isolated neutral O–Fe atom pair, lowest electronic state found, relative to the separate atoms
functional: scalar-relativistic Hartree-Fock
remark: not checked against measurements
interaction energy (0.125 Å apart): 10144.4 eV
interaction energy (0.15 Å apart): 7355.6 eV
interaction energy (0.2 Å apart): 4182.8 eV
interaction energy (0.25 Å apart): 2582.6 eV
interaction energy (0.3 Å apart): 1709.9 eV
interaction energy (0.35 Å apart): 1192.9 eV

a-SiO₂ (4.1 OH/nm²), (1-ethyl-1,4-cyclohexadiene)(ethylbenzene)ruthenium adsorbed on a full inhibitor layer of bis(dimethylamino)dimethylsilane (bound by SiMe2(NMe2)2 + H* → SiC4H12N* + C2H7N; 2.1 per nm²), less one molecule per cell,, 1.45 nm² cell, gas at 10 Pa
functional: transition-state theory on rev-vdW-DF2//r2SCAN+rVV10
remark: not checked against measurements; one patch of a glass that a learned potential made; the reference layer relaxed to a lower form; the slab has a lower form; with estimated vibrations
log10 of the equilibrium fractional coverage by the intact molecule, ignoring reactions (250 °C): -6.8

gas-phase dissociation Te2 → Te + Te, parent molecule: ditellurium
functional: B2GP-PLYP-D3(BJ)//ωB97X-D3(BJ)
remark: not checked against measurements
bond dissociation energy at 0 K: 2.44 eV

gas-phase dissociative ionization e⁻ + SnCl2(OtBu) → SnCl2 + OtBu⁺ (rearranged) + 2 e⁻
functional: ωB97M-V//ωB97X-D3(BJ)
remark: not checked against measurements
thermochemical threshold energy at 0 K: 7.24 eV

otherwise H-covered Si(001)-2×1, reaction AsH3(g) → AsH2* + H* (dissociative adsorption) at the two atoms of one dimer (bare Si and bare Si), 2.36 nm² cell
functional: transition-state theory on rev-vdW-DF2//r2SCAN+rVV10
remark: r2SCAN+rVV10 missed its lab check on barriers
log10 of the rate constant of crossing the barrier in s⁻¹ (from the adsorbed state, 800 °C): 10.8
log10 of the rate constant of crossing the barrier in s⁻¹ (from the adsorbed state, 1000 °C): 11.1

ion-pair production in the gas phase (e + Ir(SiH₃)(CO) → CO⁺ + Ir(SiH₃)⁻ + e)
functional: CCSD(T)//ωB97X-D3(BJ)
remark: not checked against measurements
thermochemical threshold energy at 0 K: 14.47 eV

IGZO (P2/m, monoclinic), Pt substituting for Ga (Pt_Ga), Ga and Zn ordered in rows, charge +2, spin 1/2, about C1 symmetry, nucleus: Ga with 5 O at 1.85 to 2.17 Å, 3.42 Å from the atom with the most spin
functional: HSE06
remark: the isotropic part lacks core polarization
principal ⁶⁹Ga hyperfine value (smallest in size): 11.7 MHz
principal ⁶⁹Ga hyperfine value (middle in size): 12.0 MHz
principal ⁶⁹Ga hyperfine value (largest in size): 29.4 MHz

bixbyite indium oxide, P substituting for O (P_O), charge +1, C1 symmetry
functional: RPBE at r2SCAN's lattice
bond length P-O (at the defect): 1.715 Å

isolated neutral Sc–Fe atom pair, lowest electronic state found, head-on collision, by centre-of-mass energy
functional: scalar-relativistic LDA
remark: not checked against measurements
distance of closest approach (at 1 eV): 1.341 Å
distance of closest approach (at 3 eV): 1.303 Å
distance of closest approach (at 10 eV): 1.213 Å
distance of closest approach (at 30 eV): 1.074 Å
distance of closest approach (at 100 eV): 0.872 Å
distance of closest approach (at 300 eV): 0.687 Å

beta-silicon nitride (P6₃/m, hexagonal), O-vacancy pair (Oᵢ–Va_Si), charge +3, C1 symmetry
functional: PBEsol at r2SCAN's lattice
mean distance from O to 2 N neighbours (for the defect's O): 1.405 Å

α-alumina (R3̄c, rhombohedral), P substituting for Al (P_Al)
functional: HSE06
distance from the P atom to its nearest neighbour, O (charge -2): 1.92 Å
displacement of the P atom from the lattice site (charge -2): 0.84 Å
distance from the P atom to its nearest neighbour, O (charge -4): 1.72 Å
displacement of the P atom from the lattice site (charge -4): 1.26 Å

hydroxylated monoclinic ZrO₂(1̄11) (bridging OH density 4.5 nm⁻²), band of the bend of OH bonded to two Zr (the 2nd highest in wavenumber of 4 such; one mode per cell) at the reacting site after the step O-H* + MoO2Cl2 → O-MoO2Cl* + HCl, 1.3 nm² cell
functional: r2SCAN+rVV10
remark: not checked against measurements; the product may have lower forms
infrared intensity (per cell, field normal to the surface): 2.0 km/mol

gallium nitride, vacancy-Mg pair (Va_Ga–Mg_Ga), charge -1, spin 3/2, about C1 symmetry, nucleus: Ga with 4 N at 1.93 to 1.95 Å, 5.15 Å from the atom with the most spin
functional: r2SCAN on HSE06 geometries
net spin on the atom (in its Voronoi cell): -0.004 electrons

reaction Co(iPr-dad)2(g) + 2 SiH4(g) → CoSi2(s) + 4 CH3CHCH2(g) + 4 HCN(g) + 6 H2(g), iPr-dad: 1,4-diisopropyl-1,4-diazabutadiene
functional: optB88-vdW//rev-vdW-DF2
remark: this method missed its lab check, putting depositions too far uphill
electronic reaction energy: 6.49 eV
reaction free energy with each gas at 1 bar (200 °C): -2.67 eV
reaction free energy with each gas at 1 bar (300 °C): -4.33 eV
reaction free energy with each gas at 1 bar (400 °C): -5.99 eV

dinickel silicide (Pnma, orthorhombic), O trapped at a vacancy of Si
functional: r²SCAN
remark: not checked against measurements
log10 of the vacancies per host atom needed to trap half of the O (100 °C): -10.4
log10 of the vacancies per host atom needed to trap half of the O (400 °C): -6.0
log10 of the vacancies per host atom needed to trap half of the O (800 °C): -3.9

InNi₂Y₂ (Cmmm, orthorhombic), r2SCAN structure, axes c < a < b
functional: PBEsol + Boltzmann transport with a constant mean free path
remark: the same calculation in r2SCAN missed its lab check; a component's sign depends on the scattering that is assumed; so anisotropic that a polycrystal's value can lie far from the mean
ordinary weak-field Hall coefficient at 295 K (negative if electron-like) (field along a): -2.55 ×10⁻¹⁰ m³/C
ordinary weak-field Hall coefficient at 295 K (negative if electron-like) (field along b): 0.538 ×10⁻¹⁰ m³/C
ordinary weak-field Hall coefficient at 295 K (negative if electron-like) (field along c): 0.210 ×10⁻¹⁰ m³/C
ordinary weak-field Hall coefficient at 295 K (negative if electron-like) (averaged over directions): -0.602 ×10⁻¹⁰ m³/C

ZrO₂ in the tetragonal P42/nmc structure with Mg replacing 9.38% of the cations, charge-balanced by vacancies on 4.69% of the O sites, stress-free, one quasi-random Zr29Mg3O61 cell
functional: HSE06 on r2SCAN+rVV10 geometries
remark: not checked against measurements; a more distorted form of the stress-free polar phase is lower
highest filled level relative to the polar Pca21 phase's (aligned at the anions): -0.23 eV
lowest empty level relative to the polar Pca21 phase's (aligned at the anions): 0.28 eV

amorphous SiOCN (hydrogen content 11 at.%, cell composition Si₄₀O₄₀N₁₈C₁₀H₁₄), reaction Si-N + HCl → Si-Cl + H-N of one molecule with one Si-N bond, at one 1.74 Å bond picked as typical, with the attacked Si bonded to 3 O and 1 N, and the leaving N to 1 H and 2 Si at angles of 107° and 139° to the bond
functional: rev-vdW-DF2 on r2SCAN+rVV10 geometries
remark: the same calculation in r2SCAN+rVV10 missed its lab check on reaction energies; the glass is a bond-switching model; the attacked bond doesn't fully break
reaction energy (from the free gas and the empty glass, negative if favourable): 0.79 eV

ferroelectric orthorhombic hafnium oxide, Mg-C pair (Mg_Hf–C_O), in its lowest form at each charge
functional: r²SCAN
remark: not checked against measurements
relaxation volume (charge +1, Fermi level at the valence band top): 1.6 Å³
relaxation volume (charge +1, Fermi level at the conduction band bottom): 3.4 Å³

a Si dangling bond (backed by two O and one Si) near the interface of SiO2 on Si(110), 1.4 Å into the amorphous SiO2 from interface 1, total charge 0, reaction: Si• + HF → Si-F + H
functional: HSE06
remark: one path at one site in one model; the released atom ends up bonded, not free; more than one step, with one saddle converged; not checked against measurements
energy of the transition state relative to the neutral dangling bond alone and HF in the gas: 0.23 eV

(Mg, Hf)-codoped w-AlN with Mg on 8.33% and Hf on 8.33% of cation sites, (0001) film at 0% biaxial strain, one quasi-random Al40Mg4Hf4N48 cell
functional: LDA
remark: not checked against measurements
static permittivity perpendicular to c (at fixed strain): 8.66
static permittivity along c (at fixed strain): 11.28

reaction Ru(C6H6)(tmm)* → Ru(CH2C(CH)CH2)(C6H6)* + H* on Ru(0001), tmm: trimethylenemethane
functional: harmonic transition-state theory on rev-vdW-DF2
remark: this method missed its lab check on barriers
log10 of the forward rate constant in s⁻¹ (200 °C): 7.4
log10 of the forward rate constant in s⁻¹ (300 °C): 8.3
log10 of the forward rate constant in s⁻¹ (400 °C): 8.9
log10 of the backward rate constant in s⁻¹ (300 °C, per site at unit coverages): -14.6
log10 of the reaction probability per collision from the gas (300 °C): 0.0

tantalum phosphide (I4₁md, tetragonal), free-standing 0.41 nm diameter [110] nanowire, 4 atoms per repeat, as Ta2P2
functional: PBEsol on rescaled r2SCAN geometries
remark: not checked against measurements
excess energy over the bulk crystal (0 K): 2.218 eV/atom
excess energy per nominal surface area (0 K): 2.36 J/m²

N interstitial within a freestanding 2H-MoSe₂ monolayer
functional: HSE06
remark: the defect holds the carrier little better than the perfect sheet does; the same atoms are lower as another defect; such values missed their lab check
transition level above valence band (0/-1): 2.10 eV
transition level below conduction band (0/-1): -0.13 eV
transition level relative to the vacuum level (0/-1): -3.62 eV